First-principles data

Task: estimate the r2SCAN shifted to the HSE06 gap result for Cs₂IrO₂F₄ [C2/m].
Answer: refractive index extrapolated to infinite wavelength 1.85, high-frequency dielectric constant ε∞ 3.41, optical constant n at 589 nm 1.96, long-wavelength birefringence 0.560, birefringence (λ = 589 nm) 0.773 and photon energy at which the direct absorption coefficient reaches 1 μm⁻¹ 1.83 eV

Q: What does r2SCAN shifted to the HSE06 gap give for BaAl₂TeO₆ [C2/c]?
A: The refractive index extrapolated to infinite wavelength is 1.81, the high-frequency dielectric constant ε∞ is 3.26, the optical constant n at 589 nm is 1.84, the long-wavelength birefringence is 0.097, the birefringence (λ = 589 nm) is 0.105 and the νd is 36.

Task: estimate the r2SCAN+U shifted to the HSE06 gap result for Li₂MnCrF₆ [P1].
Answer: refractive index extrapolated to infinite wavelength 1.46, high-frequency dielectric constant ε∞ 2.14, optical constant n at 589 nm 1.47, long-wavelength birefringence 0.006, birefringence (λ = 589 nm) 0.007 and νd 77

Task: estimate the r2SCAN+rVV10 shifted to the HSE06 gap result for Ca₂CdUS₆ [R3].
Answer: refractive index extrapolated to infinite wavelength 2.53, high-frequency dielectric constant ε∞ 6.42, optical constant n at 589 nm 2.85, long-wavelength birefringence 0.007, birefringence (λ = 589 nm) 0.001 and photon energy at which the direct absorption coefficient reaches 1 μm⁻¹ 2.39 eV

Q: What does r2SCAN+U shifted to the HSE06 gap give for glaserite-type Na₃Fe(PO₄)₂?
A: The refractive index extrapolated to infinite wavelength is 1.70, the high-frequency dielectric constant ε∞ is 2.88, the optical constant n at 589 nm is 1.74, the long-wavelength birefringence is 0.035, the birefringence (λ = 589 nm) is 0.045 and the νd is 23.

Task: estimate the r2SCAN+U+rVV10 shifted to the HSE06 gap result for Cs₃PbMn₂Cl₉ [P3̄m1].
Answer: refractive index extrapolated to infinite wavelength 1.83, high-frequency dielectric constant ε∞ 3.35, optical constant n at 589 nm 1.87, long-wavelength birefringence 0.005, birefringence (λ = 589 nm) 0.005 and νd 28

Q: What does r2SCAN shifted to the HSE06 gap give for Y₃In₂Ga₃O₁₂ garnet?
A: The refractive index extrapolated to infinite wavelength is 1.90, the high-frequency dielectric constant ε∞ is 3.61, the optical constant n at 589 nm is 1.93, the νd is 42, the photon energy at which the direct absorption coefficient reaches 1 μm⁻¹ is 4.94 eV and the calculated absorption edge offset above Eg is 0.38 eV.

Q: What does r2SCAN shifted to the HSE06 gap give for LiSi2As3 [Cc]?
A: The refractive index extrapolated to infinite wavelength is 3.17, the high-frequency dielectric constant ε∞ is 10.1, the optical constant n at 589 nm is 3.71, the long-wavelength birefringence is 0.114, the birefringence (λ = 589 nm) is 0.209 and the photon energy at which the direct absorption coefficient reaches 1 μm⁻¹ is 1.60 eV.

Q: What does r2SCAN+rVV10 shifted to the HSE06 gap give for C₂₀H₁₀N₄O₄ [Cmce]?
A: The refractive index extrapolated to infinite wavelength is 1.86, the high-frequency dielectric constant ε∞ is 3.45, the optical constant n at 589 nm is 1.92, the long-wavelength birefringence is 0.372, the birefringence (λ = 589 nm) is 0.423 and the photon energy at which the direct absorption coefficient reaches 1 μm⁻¹ is 3.41 eV.

Q: What does r2SCAN+U shifted to the HSE06 gap give for ZnCoRhO₄ [Imma]?
A: The refractive index extrapolated to infinite wavelength is 2.40, the high-frequency dielectric constant ε∞ is 5.74, the optical constant n at 589 nm is 2.54, the long-wavelength birefringence is 0.041, the birefringence (λ = 589 nm) is 0.044 and the photon energy at which the direct absorption coefficient reaches 1 μm⁻¹ is 2.91 eV.

Task: estimate the r2SCAN shifted to the HSE06 gap + spin-orbit coupling result for Sr3Ca4Sn4 [Immm].
Answer: refractive index extrapolated to infinite wavelength 3.79, high-frequency dielectric constant ε∞ 14.4, optical constant n at 589 nm 4.31, long-wavelength birefringence 0.573, birefringence (λ = 589 nm) 0.998 and photon energy at which the direct absorption coefficient reaches 1 μm⁻¹ 0.57 eV

Task: estimate the r2SCAN+rVV10 shifted to the HSE06 gap result for C₆H₁₀O₆ [C2].
Answer: refractive index extrapolated to infinite wavelength 1.55, high-frequency dielectric constant ε∞ 2.41, optical constant n at 589 nm 1.56, long-wavelength birefringence 0.020, birefringence (λ = 589 nm) 0.022 and νd 68